Computed values

Task: estimate the PET-OMat-S (machine-learned potential) result for LiHgN (R3m) (remark: without LO-TO splitting).
Answer: highest zone-center phonon 1797 cm-1